First-principles data

At the DFT-r2SCAN level, Ca2InTaO6 (P21/c) shows a theoretical least direct gap of 4.79 eV.
According to r²SCANh, CuGeON (Pmc21) (no spin) has a theoretical least direct gap of 2.52 eV and a density of 5.25 g/cm³.